DFT results

Crystal & System & Functional & Remark & Result \\
\hline
low-density amorphous InGaZnO4 (5.24 g/cm³) & O atom (bonded to 2 In and 1 Ga; 2.83 Å from the defect) at an O vacancy holding two H (charge +2; as one H on metal and a hydroxyl; the missing O was bonded to 1 In, 1 Ga and 1 Zn; nearest metals Ga at 1.6 Å, Zn at 2.0 Å, Zn at 3.0 Å, In at 3.0 Å and In at 3.6 Å) & LAK on r2SCAN geometries & such values missed their lab check; a learned potential made the glass & C_Q(¹⁷O) 4.27 MHz \\
a-In–Ga–Zn–O with cation ratio In:Ga:Zn = 5:1:3 & O atom (bonded to 3 In; 3.98 Å from the defect) at an O vacancy (charge +2; the missing O was bonded to 3 In and 1 Zn; nearest metals Zn at 2.1 Å, In at 2.5 Å, In at 2.8 Å, In at 2.9 Å and Zn at 3.2 Å) & r2SCAN & such values missed their lab check; a learned potential made the glass; includes a lasting rearrangement of the glass & C_Q(¹⁷O) 4.82 MHz; EFG asymmetry parameter η 0.32 \\
gallium zinc oxide (amorphous, 1 Ga per 1 Zn) & O atom (bonded to 4 Zn; 3.24 Å from the defect) at an O vacancy holding two H (charge 0; as two H on metals; the missing O was bonded to 2 Ga and 1 Zn; nearest metals Ga at 1.8 Å, Zn at 1.9 Å, Ga at 2.2 Å, Zn at 3.2 Å and Ga at 3.2 Å) & HSE06 on r2SCAN geometries & such values missed their lab check; a learned potential made the glass & C_Q(¹⁷O) 3.09 MHz \\
a-In–Ga–Zn–O with cation ratio In:Ga:Zn = 3:1:2 & O atom (bonded to 3 In and 1 Ga; 3.38 Å from the defect) at an O vacancy holding one H (charge -1; as H on metal; the missing O was bonded to 2 In, 1 Ga and 1 Zn; nearest metals Zn at 1.9 Å, Ga at 2.0 Å, In at 2.1 Å, In at 2.4 Å and Ga at 3.4 Å) & r2SCAN & such values missed their lab check; a learned potential made the glass; it may ionize in a larger cell; metals trap two of the electrons, and in HSE06 such forms are almost never as stable as charge +1 & C_Q(¹⁷O) -2.96 MHz; EFG asymmetry parameter η 0.63 \\
amorphous In-Ga-Zn oxide (In:Ga:Zn = 3:2:1) & O atom (bonded to 3 In and 1 Ga; 3.86 Å from the defect) at interstitial H (charge -1; as H on metal; nearest metals Ga at 1.8 Å, In at 2.0 Å, Zn at 2.4 Å, In at 2.5 Å and Ga at 2.8 Å) & HSE06 on r2SCAN geometries & such values missed their lab check; a learned potential made the glass; usually not the lowest form at this charge; includes a lasting rearrangement of the glass & C_Q(¹⁷O) 2.00 MHz \\
gallium zinc oxide (amorphous, 1 Ga per 2 Zn) & O atom (bonded to 1 Ga and 3 Zn at 1.87 to 2.14 Å), quenched, defect-free, sample ID 1 & r2SCAN & such values missed their lab check; a learned potential made the glass & C_Q(¹⁷O) 3.29 MHz; EFG asymmetry parameter η 0.36 \\
amorphous In-Ga-Zn oxide (In:Ga:Zn = 2:1:3) & O atom (bonded to 4 In at 2.13 to 2.25 Å), defect-free, quenched sample 1 & r2SCAN with semicore states & such values missed their lab check; a learned potential made the glass & C_Q(¹⁷O) -1.59 MHz \\
a-In–Ga–Zn–O with cation ratio In:Ga:Zn = 2:1:1 & O atom (of a hydroxyl; neighbours In at 2.14 Å (which has 5 O), In at 2.35 Å (6 O), In at 2.41 Å (6 O); H at 0.976 Å; 0.98 Å from the defect) at interstitial H (charge -1; as a hydroxyl; nearest metals In at 2.4 Å, In at 2.6 Å, Zn at 2.6 Å, In at 2.6 Å and In at 3.3 Å) & HSE06 on r2SCAN geometries & such values missed their lab check; a learned potential made the glass; it may ionize in a larger cell; metals trap two of the electrons, and in HSE06 such forms are almost never as stable as charge +1 & C_Q(¹⁷O) -5.15 MHz; EFG asymmetry parameter η 0.74 \\
a-In–Ga–Zn–O with cation ratio In:Ga:Zn = 1:3:6 & O atom (bonded to 2 Ga and 2 Zn at 1.87 to 2.15 Å), quenched, defect-free, sample ID 2 & HSE06 on r2SCAN geometries & such values missed their lab check; a learned potential made the glass & C_Q(¹⁷O) -2.65 MHz \\
indium gallium oxide (amorphous, 1 In per 2 Ga) & O atom (bonded to 2 In and 1 Ga; 3.65 Å from the defect) at interstitial H (charge -1; as a hydroxyl; nearest metals Ga at 2.5 Å, In at 2.6 Å, Ga at 2.7 Å, In at 2.7 Å and In at 3.5 Å) & r2SCAN & such values missed their lab check; a learned potential made the glass; metals trap two of the electrons, and in HSE06 such forms are almost never as stable as charge +1; includes a lasting rearrangement of the glass & C_Q(¹⁷O) 4.35 MHz; EFG asymmetry parameter η 0.69 \\
a-In–Ga–Zn–O with cation ratio In:Ga:Zn = 3:1:1 & O atom (bonded to 4 In; 3.62 Å from the defect) at an O vacancy (charge +2; the missing O was bonded to 2 In and 1 Ga; nearest metals Ga at 1.9 Å, In at 2.2 Å, In at 2.2 Å, In at 3.4 Å and In at 3.8 Å) & r2SCAN & such values missed their lab check; a learned potential made the glass; includes a lasting rearrangement of the glass & C_Q(¹⁷O) 2.85 MHz; EFG asymmetry parameter η 0.21 \\
amorphous In-Ga-Zn oxide (In:Ga:Zn = 2:2:1) & O atom (bonded to 2 In and 1 Ga; 2.82 Å from the defect) at interstitial H (charge +1; as a hydroxyl; nearest metals In at 2.6 Å, In at 2.8 Å, In at 2.9 Å, In at 3.0 Å and Ga at 3.1 Å) & HSE06 on r2SCAN geometries & such values missed their lab check; a learned potential made the glass & C_Q(¹⁷O) 5.04 MHz \\
indium zinc oxide (amorphous, 1 In per 5 Zn) & O atom (bonded to 4 Zn; 2.94 Å from the defect) at an O vacancy holding one H (charge -1; as H on metal; the missing O was bonded to 1 In and 3 Zn; nearest metals Zn at 1.8 Å, Zn at 2.2 Å, In at 2.3 Å, Zn at 2.5 Å and Zn at 3.1 Å) & HSE06 on r2SCAN geometries & such values missed their lab check; a learned potential made the glass; it may ionize in a larger cell; metals trap two of the electrons, and in HSE06 such forms are almost never as stable as charge +1 & C_Q(¹⁷O) -2.80 MHz \\
amorphous In2O3 & O atom (bonded to 4 In; 3.28 Å from the defect) at an O vacancy holding one H (charge +1; as H on metal; the missing O was bonded to 3 In; nearest metals In at 1.6 Å, In at 2.2 Å, In at 2.4 Å, In at 3.1 Å and In at 3.8 Å) & HSE06 on r2SCAN geometries & such values missed their lab check; a learned potential made the glass; includes a lasting rearrangement of the glass & C_Q(¹⁷O) -2.57 MHz \\
amorphous In-Zn oxide (In:Zn = 1:1) & O atom (bonded to 2 In and 2 Zn at 2.01 to 2.21 Å), defect-free, quenched sample 4 & r2SCAN with semicore states & such values missed their lab check; a learned potential made the glass & C_Q(¹⁷O) -1.07 MHz \\
amorphous In-Ga-Zn oxide (In:Ga:Zn = 4:1:1) & O atom (bonded to 2 In and 2 Zn; 2.83 Å from the defect) at interstitial H (charge -1; as H on metal; nearest metals Zn at 1.7 Å, Ga at 1.7 Å, Zn at 2.3 Å, Zn at 2.7 Å and Ga at 3.1 Å) & r2SCAN & such values missed their lab check; a learned potential made the glass; usually not the lowest form at this charge & C_Q(¹⁷O) -2.02 MHz; EFG asymmetry parameter η 0.61 \\
indium gallium oxide (amorphous, 1 In per 1 Ga) & O atom (bonded to 2 In and 1 Ga; 1.76 Å from the defect) at interstitial H (charge -1; as a hydroxyl; nearest metals Ga at 2.4 Å, Ga at 2.5 Å, In at 2.7 Å, In at 2.7 Å and Ga at 2.7 Å) & LAK on r2SCAN geometries & such values missed their lab check; a learned potential made the glass; metals trap two of the electrons, and in HSE06 such forms are almost never as stable as charge +1; includes a lasting rearrangement of the glass & C_Q(¹⁷O) 2.42 MHz \\
am-Ga2O3 & O atom (bonded to 3 Ga; 3.27 Å from the defect) at interstitial H (charge +1; as a hydroxyl; nearest metals Ga at 2.4 Å, Ga at 2.4 Å, Ga at 2.7 Å, Ga at 2.7 Å and Ga at 2.7 Å) & r2SCAN & such values missed their lab check; a learned potential made the glass & C_Q(¹⁷O) 6.06 MHz; EFG asymmetry parameter η 0.74 \\
amorphous In-Ga-Zn oxide (In:Ga:Zn = 1:1:2) & O atom (bonded to 1 In, 1 Ga and 1 Zn; 3.79 Å from the defect) at interstitial H (charge +1; as a hydroxyl; nearest metals In at 2.5 Å, In at 2.6 Å, Zn at 2.7 Å, In at 2.8 Å and Zn at 2.8 Å) & r2SCAN & such values missed their lab check; a learned potential made the glass & C_Q(¹⁷O) 5.21 MHz; EFG asymmetry parameter η 0.58 \\
amorphous In-Zn oxide (In:Zn = 5:1) & O atom (bonded to 3 In and 1 Zn at 2.15 to 2.39 Å), defect-free, quenched sample 2 & HSE06 on r2SCAN geometries & such values missed their lab check; a learned potential made the glass & C_Q(¹⁷O) 1.72 MHz \\
indium gallium oxide (amorphous, 3 In per 1 Ga) & O atom (bonded to 1 In and 2 Ga; 2.50 Å from the defect) at interstitial H (charge +1; as a hydroxyl; nearest metals Ga at 2.4 Å, In at 2.5 Å, Ga at 2.5 Å, In at 2.5 Å and In at 2.6 Å) & LAK on r2SCAN geometries & such values missed their lab check; a learned potential made the glass; the structure isn't a minimum in HSE06 & C_Q(¹⁷O) 4.75 MHz \\
a-In–Ga–Zn–O with cation ratio In:Ga:Zn = 10:1:1 & O atom (bonded to 2 In and 1 Ga; 2.89 Å from the defect) at an O vacancy holding two H (charge +2; as one H on metal and a hydroxyl; the missing O was bonded to 3 In; nearest metals In at 1.8 Å, In at 2.3 Å, In at 2.3 Å, In at 3.2 Å and In at 3.6 Å) & HSE06 on r2SCAN geometries & such values missed their lab check; a learned potential made the glass & C_Q(¹⁷O) 5.31 MHz \\
indium gallium oxide (amorphous, 1 In per 5 Ga) & O atom (bonded to 1 In and 2 Ga at 1.88 to 2.13 Å) (the lower in coupling of 2 such), quenched, defect-free, sample ID 2 & r2SCAN with semicore states & such values missed their lab check; a learned potential made the glass & C_Q(¹⁷O) 5.27 MHz \\
indium zinc oxide (amorphous, 2 In per 1 Zn) & O atom (neighbours In at 2.08 Å (which has 6 O), In at 2.10 Å (5 O), In at 2.14 Å (5 O); 2.88 Å from the defect) at an O vacancy (charge 0; the missing O was bonded to 3 In; nearest metals In at 1.6 Å, In at 2.0 Å, In at 2.3 Å, In at 3.6 Å and In at 3.6 Å) & LAK on r2SCAN geometries & such values missed their lab check; a learned potential made the glass; it may ionize in a larger cell & C_Q(¹⁷O) 5.24 MHz; EFG asymmetry parameter η 0.38 \\
a-In–Ga–Zn–O with cation ratio In:Ga:Zn = 4:2:3 & O atom (bonded to 1 In and 2 Zn; 2.69 Å from the defect) at an O vacancy (charge +2; the missing O was bonded to 2 In and 2 Zn; nearest metals In at 2.2 Å, Zn at 2.3 Å, Zn at 2.4 Å, In at 2.5 Å and In at 3.4 Å) & LAK on r2SCAN geometries & such values missed their lab check; a learned potential made the glass & C_Q(¹⁷O) 3.26 MHz \\
gallium zinc oxide (amorphous, 5 Ga per 1 Zn) & O atom (bonded to 3 Ga; 3.39 Å from the defect) (the higher in coupling of 2 such) at an O vacancy (charge +2; the missing O was bonded to 2 Ga and 1 Zn; nearest metals Ga at 2.0 Å, Zn at 2.4 Å, Ga at 2.9 Å, Ga at 3.0 Å and Ga at 3.1 Å) & r2SCAN & such values missed their lab check; a learned potential made the glass; includes a lasting rearrangement of the glass & C_Q(¹⁷O) 5.99 MHz; EFG asymmetry parameter η 0.34 \\
amorphous In-Zn oxide (In:Zn = 1:3) & O atom (bonded to 4 Zn at 1.96 to 2.14 Å), defect-free, quenched sample 3 & LAK on r2SCAN geometries & such values missed their lab check; a learned potential made the glass; the sign means little, as η is near 1 & C_Q(¹⁷O) -2.17 MHz \\
a-In–Ga–Zn–O with cation ratio In:Ga:Zn = 1:3:2 & O atom (bonded to 1 In and 2 Zn; 2.82 Å from the defect) at interstitial H (charge -1; as a hydroxyl; nearest metals Zn at 2.6 Å, In at 2.6 Å, In at 2.7 Å, Ga at 3.0 Å and Ga at 3.1 Å) & LAK on r2SCAN geometries & such values missed their lab check; a learned potential made the glass; metals trap two of the electrons, and in HSE06 such forms are almost never as stable as charge +1 & C_Q(¹⁷O) 5.26 MHz \\